formula	space group	method	bulk modulus [GPa]
Hf4AlC2N	P63/mmc	r2SCAN	188
V6Fe7	R-3m	r2SCAN	156
triclinic Nb5Ta4Ti2	P-1, No. 2	r2SCAN+rVV10	175
orthorhombic BLiS3Sr	Pnma, No. 62	r2SCAN	38